W(110) with 3.5 Br per nm² on its terrace, etch step *WBr + *Br → WBr2(g) (the W is an adatom, and takes Br from the terrace), 1.13 nm² cell by r²SCAN+rVV10 → W-Br distance at the transition state (a bond that the reaction forms) 3.23 Å, W-Br distance at the transition state (a bond that the reaction breaks, shorter of two) 2.81 Å, W-Br distance at the transition state (a bond that the reaction breaks, longer of two) 3.55 Å, lower bound on the transition state's imaginary frequency 76 cm-1